1. 4H-silicon carbide [P6$_{3}$mc], Cr$_\text{Si}$ defect, 4H polytype, charge +1, spin 1/2, on the hexagonal site of Si, about C1 symmetry: r²SCAN on HSE06 geometries total spin population on the C atoms -0.24 electrons, total spin population on the Cr atoms 1.17 electrons, total spin population on the Si atoms 0.07 electrons